DFT results

We ran DFT (LDA) on orthorhombic VHf₂NbO₈ (Cmm2, No. 35) and found that its magnetic moment is 0.17 μB per atom. When YMn3Nb3Ge6 (P6mm) is calculated with AM05, the magnetic moment is 0.45 μB per atom. When rhombohedral La₂FeAlO₆ (R3̄, No. 148) (ε_[0001] = -3%, uniaxial) is calculated with DFT-PBE, the magnetic moment is 0.48 μB per atom. When cubic RbMnH₃ (Pm3̄m, No. 221) is calculated with DFT-PBEsol, the magnetic moment is 0.00 μB per atom. We ran DFT-PBEsol on trigonal Co₂CuAg (P3m1, No. 156) and found that its magnetic moment is 0.84 μB per atom. When NiSnI6 (R3) is calculated with LDA (VWN), the magnetic moment is 0.25 μB per atom. We ran LDA (VWN) on rhombohedral CrNi₃ (R3̄m, No. 166) (-3.6% isotropic strain within the (0001) plane) and found that its magnetic moment is 0.00 μB per atom. We ran DFT-PBEsol on rhombohedral IrCo (R3̄m, No. 166) (-0.8% isotropic strain within the (0001) plane) and found that its magnetic moment is 0.00 μB per atom. When TaVSe5 (P2/m) is calculated with SCAN, the magnetic moment is 0.10 μB per atom. We ran PBE+U on Au2Hf2MnF14 (C2/m) and found that its magnetic moment is 0.26 μB per atom. When hexagonal FeCo₉ (P6̄m2, No. 187) (ε_[11̄00] = +1.5%, uniaxial) is calculated with DFT-PBE, the magnetic moment is 1.67 μB per atom. We ran PBE+U on orthorhombic GdCoSn₄ (Pmma, No. 51) and found that its magnetic moment is 1.23 μB per atom.